r2SCAN+rVV10 gives orthorhombic IrCa3 (space group Cmcm) an elastic constant (C11) of 69.6 GPa, an elastic constant (C12) of 30.5 GPa, an elastic constant (C13) of 29.5 GPa, an elastic constant (C22) of 28.9 GPa, an elastic constant (C23) of 18.6 GPa and an elastic constant (C33) of 66.9 GPa. DFT-r2SCAN predicts that orthorhombic Zn6ZrSc (space group Amm2) has an elastic constant (C44) of 11.1 GPa, an elastic constant (C55) of 47.7 GPa and an elastic constant (C66) of 47.6 GPa. DFT-r2SCAN predicts that hexagonal Cs2Mo3O12Te (space group P63) has an elastic constant (C11) of 113 GPa, an elastic constant (C12) of 44.4 GPa, an elastic constant (C13) of 28.8 GPa, an elastic constant (C33) of 47.9 GPa and an elastic constant (C44) of 16.6 GPa. r2SCAN+rVV10 gives triclinic C14H6Ag2N2NiO10 (space group P-1) an elastic constant (C44) of 16.4 GPa, an elastic constant (C55) of 22.7 GPa, an elastic constant (C66) of 13.0 GPa, an elastic constant (C14) of -1.7 GPa, an elastic constant (C15) of 3.8 GPa and an elastic constant (C16) of -7.1 GPa.